| crystal | system | theory | remark | O 1s binding energy shift in the initial-state approximation, relative to the O mean in the pristine film [eV] | initial-state O 1s core-level binding energy shift relative to the same atom in the defect-free structure [eV] |
|---|---|---|---|---|---|
| a-InGaZnO4 model prepared by cooling at 270 K/ps | O atom (bonded to 2 In and 1 Zn; 2.88 Å from the defect) at interstitial H (charge -1; as H on metal; nearest metals In at 1.8 Å, Zn at 2.1 Å, In at 2.8 Å, Ga at 3.1 Å and Zn at 3.3 Å) | r2SCAN meta-GGA | not checked against measurements; a learned potential made the glass; usually not the lowest form at this charge; includes a lasting rearrangement of the glass; without the cell's charged background, about 0.2 eV higher per unit of positive charge; with the core hole its sign may differ | -0.91 | -0.11 |